DFT results

With r²SCAN, we obtain for AlAu4Ag2Ca (No. 166) an ε_2 at 3 eV excluding the intraband (Drude) term of 6.1 and an ε_2 at 5 eV excluding the intraband (Drude) term of 4.2.
Calculations on V3CP (No. 63) with r²SCAN yield an incompressibility of 238 GPa.
Calculations on PdMgEr (No. 189) with r²SCAN yield a nearest-neighbour Mg–Pd distance of 2.70 Å and a nearest-neighbour Er–Pd distance of 3.00 Å.
Calculations on PuTh3N6 (No. 2) with r2SCAN shifted to the HSE06 gap yield a long-wavelength limit of the optical refractive index n_∞ of 2.77, an electronic part of the relative permittivity (ε_el) of 7.69, an index of refraction n for 589 nm light of 3.01, a long-wavelength birefringence of 0.172, a Δn(589 nm) of 0.492 and an energy at which direct absorption first reaches 1 per micrometre of 1.99 eV.
With r2SCAN+rVV10, we obtain for HgSb2 (No. 141) a real permittivity ε′ at 633 nm of -26 and an Im(ε) at 633 nm of 28.
Calculations on Rh4Hf (No. 87) with r²SCAN yield a DOS(E_F) (with SOC) of 0.74 per eV per atom and an atomization energy per atom with SOC of 5.94 eV/atom.
Calculations on AgCs5F6 (No. 12) with r²SCAN yield an electron effective mass for density of states calculations of 0.58 m_0, an effective density of states in the conduction band at room temperature of 1.1e+19 cm⁻³, a gap to the next-higher conduction band of 1.79 eV, a hole DOS mass m_dh of 25 m_0, a N_V (300 K) of 3.2e+21 cm⁻³ and an energy separation ΔE to the next valence band of 0.76 eV.
Calculations on Sc2Mn3Co (C2/m) with r²SCAN yield a plasma energy of 3.26 eV, a √⟨v_F²⟩ of 2.90 ×10⁵ m/s, a ρλ of 14.7 ×10⁻¹⁶ Ω m², a lowest free-carrier plasma energy of 2.84 eV, a Drude plasma energy (maximum over directions) of 3.59 eV and a best-axis ρλ of 11.2 ×10⁻¹⁶ Ω m².
With r2SCAN+rVV10, we obtain for C6H13Cl2NO2PtS (No. 2) an average Bader volume per N atom of 8.2 Å3, an average Bader volume per H atom of 5.9 Å3, an average Bader volume per Pt atom of 21.7 Å3, an average Bader volume per C atom of 10.0 Å3, an average Bader volume per O atom of 14.8 Å3 and an average Bader volume per S atom of 10.2 Å3.
With r²SCAN, we obtain for SnPtTi6 (No. 200) a heat of formation of -0.5 eV/atom.
With r²SCAN, we obtain for Ga6Ta10N (No. 162) a volume-normalised absorption cross-section of a small spherical particle in water over 400–700 nm of 12 μm²/μm³ and a volume-normalised absorption cross-section of a small spherical particle in water over 700–1350 nm of 4.6 μm²/μm³.
Calculations on SnAu4Ca2Ge3 (No. 115) with r²SCAN yield a density of electronic states at ε_F of 0.35 per eV per atom.
With r²SCAN, we obtain for Ca3KSbO6 (No. 167) an effective mass of holes in the a–b plane of 3.5 m_0 and an effective hole mass along the crystallographic c axis of 6.8 m_0.
Calculations on MnKAsCl6 (No. 149) with HSE yield a largest absolute integrated magnetization in any Mn atomic sphere of 4.49 μ_B.
Calculations on Mo16GdO44 (No. 1) with r2SCAN+U yield an incompressibility of 36 GPa.
With r²SCAN, we obtain for La2AgZn (Fm-3m) a density of electronic states at ε_F of 1.06 per eV per atom.
With r²SCAN, we obtain for PdYBa2O6 (No. 225) an avg. Bader charge (Ba) of 1.59 e, an avg. Bader charge (Y) of 2.17 e, an avg. Bader charge (Pd) of 1.66 e and an avg. Bader charge (O) of -1.17 e.
With r²SCAN, we obtain for Mg3In4 (I4/mmm) a calculated electronic band gap of 0.0 eV.
Calculations on InRb3Cs2Cl6 (No. 12) with r2SCAN+rVV10 yield a V/N of 37 A^3/atom.
With r2SCAN+U, we obtain for DyCrO4 (I4122) a nearest-neighbour Cr–O distance of 1.69 Å and a nearest-neighbour Dy–O distance of 2.30 Å.
With r2SCAN+rVV10, we obtain for K2RaSnTe4 (I-42m) a stiffness matrix element C11 of 37.8 GPa, a stiffness matrix element C12 of 9.4 GPa, a stiffness matrix element C13 of 11.4 GPa, a stiffness matrix element C33 of 45.1 GPa, a stiffness matrix element C44 of 3.8 GPa and a stiffness matrix element C66 of 2.2 GPa.
Calculations on Re3S4Br (No. 14) with r²SCAN yield an energy separation ΔE to the next valence band of 0.00 eV.
Calculations on MnMgSe2 (No. 160) with r2SCAN+rVV10 yield a per-atom electron population of the occupied Mn(3d) states of 5.3, a centroid of the occupied Mn 3d PDOS (E_VBM = 0) of -2.51 eV, a per-atom electron population of the occupied Se(4p) states of 5.3 and a centroid of the occupied Se 4p PDOS (E_VBM = 0) of -2.37 eV.
Calculations on CrCuNaS3 (No. 11) with HSE yield a calculated electronic band gap of 0.0 eV.
With r²SCAN, we obtain for Sr2Ta5O9 (P4/mmm) a plasma energy of 3.18 eV, a √⟨v_F²⟩ of 6.19 ×10⁵ m/s, a ρλ of 30.7 ×10⁻¹⁶ Ω m², a lowest free-carrier plasma energy of 1.12 eV, a Drude plasma energy (maximum over directions) of 3.81 eV and a best-axis ρλ of 21.5 ×10⁻¹⁶ Ω m².
Calculations on Tc3Se4I (No. 14) with r2SCAN+rVV10 shifted to the HSE06 gap yield an index of refraction at 589 nm along a principal axis tilted 54° from a of 3.72, a refractive index at 589 nm at 29° to the c axis of 4.15 and a refractive index n_b at 589 nm of 4.23.
With r2SCAN+U, we obtain for MnCsP6O18 (No. 2) a per-atom electron population of the occupied O(2p) states of 4.9 and a centroid of the occupied O 2p PDOS (E_VBM = 0) of -3.26 eV.
Calculations on Cu3MgScSe4 (P-43m) with r2SCAN + spin-orbit coupling yield a SOC-corrected r2SCAN band gap of 1.55 eV.
Calculations on MnCa6N5 (No. 193) with r²SCAN yield a zz component of the Ca electric-field-gradient tensor in its principal axis system of 3.84 ×10²¹ V/m², a η_Q(Ca) of 0.07, a Ca NQCC (absolute value) of 3.79 MHz, a frequency of the uppermost Ca NQR line of 0.811 MHz, a zz component of the Mn electric-field-gradient tensor in its principal axis system of -1.36 ×10²¹ V/m² and a η_Q(Mn) of 0.00.
With r²SCAN, we obtain for MgRhAsO6 (P-31c) an effective mass of holes in the a–b plane of 0.90 m_0 and an effective hole mass along the crystallographic c axis of 26 m_0.
Calculations on PuBi2Tl3Se6 (No. 12) with r2SCAN+rVV10 yield a nearest-neighbour Pu–Se distance of 2.93 Å, a nearest-neighbour Bi–Se distance of 2.95 Å and a nearest-neighbour Tl–Se distance of 3.26 Å.
Calculations on YRhCuAu (Pmmm) with r²SCAN yield a nearest-neighbour Cu–Au distance of 2.79 Å and a nearest-neighbour Y–Rh distance of 2.79 Å.